DFT results

Compound & Space group & Functional & Result \\
\hline
Ir2ZrAl & I4/mmm & r²SCAN & d_NN(Ir–Al) 2.75 Å; d_NN(Ir–Zr) 2.75 Å \\
CaC6 & P63/mmc, No. 194 & r²SCAN & first-neighbor distance r(C–C) 1.44 Å; d_NN(Ca–C) 2.65 Å \\
K2PbCdI6 & R3 & r2SCAN+rVV10 & d_NN(Cd–I) 2.96 Å; d_NN(Pb–I) 3.17 Å; d_NN(K–I) 3.45 Å \\
Li4Au2PbGe & P-4m2, No. 115 & r²SCAN & d_NN(Au–Ge) 2.65 Å; d_NN(Li–Au) 2.65 Å; first-neighbor distance r(Li–Li) 2.66 Å; d_NN(Li–Pb) 2.91 Å \\